Relaxed structures from a DFT study of the aqueous equilibrium [Ce(H2PO4)2(H2O)6]⁺ + H2PO4⁻ ⇌ [Ce(H2PO4)3(H2O)6]; ligand, in any protonation state: phosphate

They can include metastable forms and fragments. Learned potentials proposed many of the starting structures.

A dissolved species (1 Ce, 16 H, 17 O and 3 P atoms, doublet), relaxed in B3LYP-D4 in a continuum of water:
37
pbc="F F F"
Ce 0.102 0.708 0.269
O -1.683 -1.018 0.185
P -1.847 -2.341 -0.546
O -3.156 -3.038 -0.478
O -0.668 -3.249 0.106
O -1.427 -2.136 -2.063
O 0.298 -0.16 -2.118
P 1.634 -0.218 -2.848
O 2.43 1.049 -2.763
O 2.431 -1.476 -2.279
O 1.444 -0.561 -4.39
O -1.871 1.965 0.755
P -3.035 1.719 1.707
O -3.714 0.338 1.266
O -2.419 1.444 3.166
O -4.08 2.766 1.843
O -0.21 -0.179 2.736
O 2.698 1.18 0.069
O 0.822 2.589 1.899
O 0.495 2.676 -1.403
O 1.517 -1.592 0.275
H 2.127 -1.729 1.017
H 0.839 3.482 -0.988
H 2.863 1.202 -0.9
H 0.536 -0.057 3.345
H 0.184 2.758 2.611
H -1.631 0.848 3.136
H 2.214 -1.625 -1.317
H -0.618 -4.156 -0.241
H 3.249 0.456 0.404
H 0.859 -2.324 0.316
H 0.936 -1.371 -4.575
H -3.041 -0.273 0.852
H -0.737 -1.41 -2.169
H 1.211 2.353 -1.993
H -0.434 -1.123 2.777
H 1.683 2.505 2.337

A dissolved species (1 Ce, 18 H, 18 O and 3 P atoms, doublet), relaxed in B3LYP-D4 in a continuum of water:
40
pbc="F F F"
Ce 0.546 0.554 0.273
O 0.374 -1.641 1.359
P 0.657 -3.085 1.03
O 2.085 -3.176 0.311
O 0.888 -3.943 2.355
O -0.394 -3.805 0.233
O -1.203 0.003 -1.427
P -2.107 -1.221 -1.516
O -3.027 -1.082 -2.815
O -1.202 -2.486 -1.829
O -3.001 -1.443 -0.337
O -0.533 2.759 0.145
P -1.905 3.217 -0.326
O -2.222 2.458 -1.701
O -2.141 4.672 -0.526
O -2.977 2.663 0.73
O 2.081 2.662 0.905
O 0.647 1.009 2.856
O 1.499 1.655 -1.906
O 1.503 -1.299 -1.529
O -1.942 0.305 1.435
O 3.04 -0.087 0.768
H 0.811 0.207 3.376
H 2.082 -0.965 -2.233
H 1.403 3.317 0.66
H 3.424 0.355 1.542
H -1.927 0 2.355
H 1.187 1.214 -2.712
H 1.497 -3.54 2.998
H -2.694 1.776 1.091
H -0.92 -3.029 -1.009
H 0.715 -1.663 -1.976
H -1.889 1.516 -1.684
H -2.412 -0.396 0.911
H -2.549 -0.846 -3.629
H 2.095 -2.561 -0.47
H 3.136 -1.037 0.941
H 2.807 2.799 0.277
H 1.394 1.598 3.051
H 1.171 2.566 -1.977

A dissolved species (1 Ce, 14 H, 16 O and 3 P atoms, doublet), relaxed in B3LYP-D4 in a continuum of water:
34
pbc="F F F"
Ce -0.065 0.528 -0.299
O -1.572 -1.012 -1.462
P -1.547 -2.515 -1.603
O -0.162 -3.103 -1.764
O -2.298 -3.212 -0.389
O -2.483 -2.864 -2.844
O -0.575 2.688 -1.236
P -0.202 4.144 -1.095
O 0.177 4.926 -2.296
O -1.395 4.936 -0.37
O 0.995 4.117 0.004
O 1.028 -1.115 1.136
P 0.606 -2.509 1.55
O 1.135 -3.571 0.494
O -0.876 -2.676 1.781
O 1.341 -2.946 2.894
O 1.349 -0.811 -1.993
O 2.283 1.6 -0.388
O -1.931 -0.15 1.384
O 0.055 2.082 1.796
H 2.138 2.547 -0.189
H 0.507 2.897 1.504
H -1.679 -1.069 1.647
H 0.956 -1.718 -2.005
H 2.912 1.284 0.279
H 2.301 -2.788 2.907
H -1.77 4.476 0.401
H 0.577 1.744 2.54
H -2.496 -3.804 -3.094
H -1.881 0.373 2.199
H 0.697 -3.458 -0.407
H 2.278 -0.925 -1.739
H -1.813 -3.077 0.483
H 1.408 4.98 0.176

A dissolved species (1 Ce, 14 H, 16 O and 3 P atoms, doublet), relaxed in B3LYP-D4 in a continuum of water:
34
pbc="F F F"
Ce 0.573 0.508 -0.411
O -1.78 -0.064 -0.996
P -3.059 0.669 -0.607
O -2.819 2.046 -0.056
O -4.094 0.689 -1.819
O -3.897 -0.248 0.387
O 0.347 -1.528 0.981
P -0.917 -2.305 1.346
O -0.772 -3.557 2.125
O -1.877 -1.257 2.108
O -1.702 -2.633 -0.008
O 2.793 -2.539 0.803
P 3.543 -1.412 -0.029
O 2.53 -0.773 -0.969
O 4.568 -2.332 -0.844
O 4.269 -0.431 0.843
O 0.786 0.805 -2.942
O 2.365 1.518 1.123
O -0.835 1.206 1.776
O -0.327 2.889 -0.848
H 2.682 2.402 0.879
H -1.279 2.794 -0.593
H -0.012 1.104 -3.407
H -0.403 1.738 2.463
H 0.03 3.594 -0.287
H -1.483 -0.341 2.142
H 5.323 -1.844 -1.214
H -3.931 1.393 -2.471
H -1.801 -1.815 -0.56
H 1.091 0.023 -3.429
H 1.833 -2.284 0.944
H -1.565 1.75 1.407
H 3.16 0.921 1.091
H -3.337 -0.685 1.071

A dissolved species (1 Ce, 18 H, 18 O and 3 P atoms, doublet), relaxed in B3LYP-D4 in a continuum of water:
40
pbc="F F F"
Ce 0.538 0.682 0.255
O 0.336 -1.535 1.335
P 0.705 -2.956 1.049
O 2.257 -2.887 0.598
O 0.703 -3.719 2.454
O -0.088 -3.727 0.037
O -1.218 0.07 -1.418
P -2.094 -1.175 -1.483
O -3.099 -1.028 -2.717
O -1.184 -2.408 -1.896
O -2.905 -1.453 -0.258
O -0.564 2.857 0.077
P -1.951 3.29 -0.376
O -2.281 2.502 -1.733
O -2.208 4.739 -0.598
O -2.998 2.742 0.706
O 2.075 2.765 0.93
O 0.601 1.137 2.854
O 1.496 1.79 -1.926
O 1.511 -1.006 -1.601
O -1.934 0.411 1.44
O 2.959 -0.089 0.943
H 1.381 1.683 3.041
H 2.05 -1.698 -1.181
H 1.44 3.456 0.675
H 3.676 0.246 0.382
H -1.892 0.135 2.368
H 0.881 2.429 -2.318
H 0.744 -4.688 2.386
H -2.703 1.861 1.074
H -0.781 -2.937 -1.124
H 0.744 -1.479 -1.972
H -1.933 1.566 -1.702
H -2.373 -0.329 0.943
H -2.685 -0.743 -3.55
H 2.652 -3.733 0.327
H 2.994 -1.061 0.854
H 2.832 2.887 0.336
H 0.729 0.324 3.368
H 1.583 1.077 -2.579

A dissolved species (1 Ce, 16 H, 17 O and 3 P atoms, doublet), relaxed in B3LYP-D4 in a continuum of water:
37
pbc="F F F"
Ce 0.505 0.585 -0.268
O -1.735 -0.31 -0.977
P -3.117 0.328 -0.963
O -3.159 1.785 -1.301
O -4.101 -0.504 -1.918
O -3.801 0.041 0.442
O 0.22 -1.426 1.23
P -0.983 -2.301 1.537
O -0.809 -3.49 2.403
O -2.063 -1.262 2.195
O -1.657 -2.723 0.159
O 2.668 -2.484 1.104
P 3.465 -1.389 0.258
O 2.479 -0.759 -0.709
O 4.56 -2.252 -0.523
O 4.208 -0.435 1.141
O 0.456 0.338 -2.864
O 2.285 2.259 -1.214
O 2.078 1.226 1.732
O -0.982 1.355 1.737
O -0.676 2.773 -0.983
H 3.181 2.063 -0.898
H -1.634 2.532 -1.101
H 1.076 0.905 -3.35
H -1.719 1.924 1.466
H 2.287 2.172 1.757
H -0.66 3.486 -0.325
H -2.609 -1.653 2.898
H 4.19 -2.917 -1.129
H -3.983 -0.317 -2.864
H -1.725 -1.929 -0.443
H -0.415 0.519 -3.251
H 2.945 0.762 1.614
H 1.717 -2.198 1.224
H -1.403 0.554 2.107
H 2.14 3.195 -1
H -3.229 -0.453 1.078

A dissolved species (1 Ce, 14 H, 16 O and 3 P atoms, doublet), relaxed in B3LYP-D4 in a continuum of water:
34
pbc="F F F"
Ce -0.248 0.69 0.911
O 1.326 -1.046 -1.884
P 1.754 0.404 -2.01
O 1.356 1.245 -0.815
O 1.223 1.026 -3.358
O 3.321 0.525 -2.281
O 1.514 -0.735 1.651
P 2.013 -2.168 1.533
O 3.089 -2.612 2.461
O 2.514 -2.409 0.037
O 0.75 -3.137 1.73
O -3.456 -0.38 -2.573
P -1.936 -0.03 -2.25
O -1.835 0.748 -0.956
O -1.353 0.613 -3.472
O -1.279 -1.477 -2.011
O -1.755 0.666 3.009
O -0.951 3.178 0.712
O 1.111 2.111 2.604
O -1.33 -1.726 0.776
H -1.698 3.33 0.112
H -1.657 1.42 3.612
H -2.202 -1.829 1.19
H -0.272 -1.414 -1.979
H 1.966 1.702 2.814
H 2.015 -1.905 -0.674
H 3.877 0.281 -1.522
H 1.323 3.017 2.326
H -3.982 -0.662 -1.804
H -1.159 3.678 1.517
H -2.711 0.574 2.867
H -0.087 -2.728 1.385
H 0.222 0.907 -3.47
H -1.466 -1.859 -0.188

A dissolved species (1 Ce, 18 H, 18 O and 3 P atoms, doublet), relaxed in B3LYP-D4 in a continuum of water:
40
pbc="F F F"
Ce 0.519 0.687 0.281
O 0.343 -1.532 1.357
P 0.746 -2.945 1.073
O 2.305 -2.843 0.653
O 0.732 -3.712 2.476
O -0.012 -3.729 0.044
O -1.181 0.046 -1.443
P -2.024 -1.22 -1.537
O -2.993 -1.095 -2.802
O -1.071 -2.43 -1.922
O -2.864 -1.52 -0.337
O -0.623 2.843 0.058
P -2.003 3.247 -0.439
O -2.271 2.457 -1.808
O -2.285 4.691 -0.665
O -3.073 2.672 0.607
O 1.989 2.813 0.981
O 0.5 1.159 2.874
O 1.497 1.818 -1.878
O 1.564 -0.975 -1.555
O -1.981 0.368 1.385
O 2.937 -0.026 1.013
H 1.264 1.717 3.09
H 2.109 -1.654 -1.123
H 1.334 3.479 0.709
H 3.66 0.326 0.473
H -1.973 0.1 2.316
H 0.875 2.455 -2.264
H 0.789 -4.681 2.406
H -2.77 1.798 0.984
H -0.684 -2.952 -1.138
H 0.819 -1.465 -1.946
H -1.908 1.527 -1.765
H -2.391 -0.382 0.877
H -2.561 -0.79 -3.618
H 2.722 -3.682 0.392
H 2.997 -0.997 0.929
H 2.751 2.957 0.398
H 0.614 0.354 3.403
H 1.597 1.116 -2.54
